Simulation summary

tetragonal Ca4InSb (space group P4/mmm, No. 123), neutral point defect V_Ca, supercell of 24 atoms by TM -> density of states within about 0.4 eV of the Fermi energy 0.529 states/eV per atom
tetragonal VFe6Ga (space group P4/mmm, No. 123), point defect Al_Ga, 1 of 4 replaced by PBEsol+DMFT -> largest persistent d-electron local moment in the paramagnet 2.350 Bohr magnetons, maximum instantaneous local moment of a d shell 2.628 Bohr magnetons
rhombohedral Fr2HCl (space group R-3m, No. 166) by GAM -> conduction-band effective mass 0.45 mₑ
Pt8Ge (space group I4/mmm), (100) surface, 4.1 Å film by SCAN+rVV10 -> work function φ 5.3 eV